Simulation summary

Calculations on chd adsorbed on Si-terminated Mo3Si(110) (chd: 1,3-cyclohexadiene) with r²SCAN+rVV10//rev-vdW-DF2 (remark: the same calculation in rev-vdW-DF2 missed its lab check on binding energies) yield a Gibbs adsorption energy within the harmonic approximation at 200 °C and 10 Pa of -0.12 eV, a Gibbs adsorption energy within the harmonic approximation at 300 °C and 10 Pa of 0.17 eV and a Gibbs adsorption energy within the harmonic approximation at 400 °C and 10 Pa of 0.45 eV. Calculations on the reaction Ru(EtCp)(dmpd) → C14H19Ru* + H* (by C-H scission; Ru(EtCp)(dmpd) = (2,4-dimethylpentadienyl)(ethylcyclopentadienyl)ruthenium) on bare (0001) face of ruthenium (1.01 nm² cell) with r²SCAN+rVV10 yield a q_Bader of the reacting Ru atom at the transition state of 0.05 e, a q_Bader of the reacting C atom at the transition state of -0.11 e and a q_Bader of the reacting H atom at the transition state of -0.01 e. Calculations on cleavage of adsorbed cyclo[CH(SiCl2)CHCHCHCH] into adsorbed cyclopentadienyl and adsorbed SiCl2 on the mixed Ni/Si-terminated NiSi(111) surface with harmonic transition-state theory on r²SCAN+rVV10//rev-vdW-DF2 (remark: the same calculation in rev-vdW-DF2 missed its lab check on barriers; the barrier may be too low, as DFT didn't follow the whole path) yield a log10(k_1/s⁻¹), forward step, T = 200 °C of 6.1, a log10(k_1/s⁻¹), forward step, T = 300 °C of 7.4, a log10(k_1/s⁻¹), forward step, T = 400 °C of 8.3 and a log₁₀(k_−1/s⁻¹), reverse step, per site with θ = 1 for each reacting adsorbate, T = 300 °C of 4.7. Calculations on the gas-phase dissociative electron attachment e⁻ + SiMe(NEt2) → SiMe⁻ + NEt2 with r²SCAN-D4//ωB97X-D3(BJ) (remark: not checked against measurements) yield a 0 K thermochemical threshold energy of 2.72 eV. With transition-state theory on RPBE with r²SCAN+rVV10's prefactor, we obtain for a single Mo adatom on Bi-substituted Cu(111) (Bi in 1/4 of the top layer) (remark: not checked against measurements; the adatom is metastable, as it's lower once it enters or rearranges the surface; functionals disagree on its spin; the added element's arrangement is assumed; the prefactor is assumed, and may be tenfold off) an exchange rate per path with a surface atom at 25 °C of 4.9 s⁻¹, an exchange rate per path with a surface atom at 100 °C of 1100 s⁻¹, an exchange rate per path with a surface atom at 250 °C of 500000 s⁻¹ and an exchange rate per path with a surface atom at 400 °C of 1.5e+07 s⁻¹. Calculations on a free-standing (11-20) film of 10 cation layers cut from wurtzite (P63mc) AlN (with 1 HCl taken up on each face per 27 Å² cell) with r²SCAN+rVV10 (remark: not checked against measurements) yield a mean cation–chlorine bond length for 1-fold coordinated surface chlorine of 2.15 Å, a mean Bader charge on surface chlorine atoms coordinated to 1 cation of -0.82 e, an average surface M–N_3c bond length of 1.79 Å, an average Bader charge on surface N atoms bonded to 3 cations of -2.31 e, an average M–NH bond length for surface NH coordinated to 3 cations of 1.88 Å and a mean net Bader charge of NH bridging 3 cations at the surface of -1.63 e. With r2SCAN, we obtain for an O atom (bonded to 2 In and 1 Ga; 3.48 Å from the defect) at an O vacancy holding one H (charge -1; as H on metal; the missing O was bonded to 1 In and 2 Ga; nearest metals Ga at 1.6 Å, Ga at 2.2 Å, In at 2.5 Å, Ga at 2.7 Å and Ga at 3.5 Å) in amorphous oxide with a metal composition of In:Ga:Zn = 2:3:1 (remark: such values missed their lab check; a learned potential made the glass; it may ionize in a larger cell; metals trap two of the electrons, and in HSE06 such forms are almost never as stable as charge +1) a NQCC C_Q for ¹⁷O of 5.66 MHz and a η (EFG) of 0.39. Calculations on a surface Si atom (bonded to 3 Si, and to N of the adsorbate; 0.4 Å below the adsorbate-free surface's top heavy atom; one of 2 alike) beside intact adsorbed Ti(NMe2)4 on clean (100) surface of silicon with p(2×2) ordering of buckled dimers (coverage 0.85 per nm²) with PBEsol ΔSCF on r²SCAN+rVV10 geometries (remark: its lab check passed, but had no case like this; partly dissociated, with a bond stretched by over 18%) yield a Si 2p3/2 binding energy (referenced to the vacuum level of the adsorbate-free surface, calibrated to one measured line) of 104.73 eV and a Si 2p3/2 CLS relative to the substrate component of 0.39 eV. With r2SCAN, we obtain for an O atom (bonded to 1 In, 1 Ga and 1 Zn; 3.79 Å from the defect) at an O vacancy holding one H (charge +1; as H on metal; the missing O was bonded to 1 In, 1 Ga and 1 Zn; nearest metals Zn at 1.9 Å, In at 2.1 Å, Ga at 2.7 Å, Zn at 3.4 Å and Zn at 3.4 Å) in low-density non-crystalline InGaZnO4 (mass density 5.53 g/cm³) (remark: not checked against measurements; a learned potential made the glass; includes a lasting rearrangement of the glass; without the cell's charged background, about 0.2 eV higher per unit of positive charge; with the core hole its sign may differ) an O 1s binding energy shift without final-state effects, relative to the O average in the defect-free film of -0.17 eV and an initial-state O 1s core-level binding energy shift relative to the same atom in the defect-free structure of -0.16 eV. With r2SCAN, we obtain for S diffusion along the Σ11 (113)[1-10] symmetric tilt grain boundary in fcc Rh (remark: this method missed its lab check) a diffusion activation energy along [1-10], including any defect formation of 1.80 eV, a diffusion activation energy along [33-2], including any defect formation of 2.14 eV, a minimum activation energy over directions, referenced to bulk diffusion of -0.37 eV and an E_a,gb(min) − E_a,bulk + ΔE_seg of -1.00 eV. With ωB97M-V//ωB97X-D3(BJ), we obtain for gaseous TaF2(NH2) (name: amidodifluorotantalum) (remark: not checked against measurements) a vertical ionization potential of 7.28 eV, an adiabatic ionisation potential (AIP) of 7.20 eV and an adiabatic electron affinity of 0.52 eV. Calculations on the reaction Hf(acac)3* + F* + Hacac(g) → Hf(acac)4* + HF(g) at a top Hf atom (originally bonded to 5 F and 1 O) on amorphous HfO2 with 6.7 F per nm² (1.19 nm² cell) with rev-vdW-DF2//r²SCAN+rVV10 (remark: not checked against measurements; a state may be metastable; crowded by its periodic images; one patch of a glass that a learned potential made; the surface is metastable, as it has a lower form) yield a ΔE_rxn for the ligand-uptake step of 0.37 eV.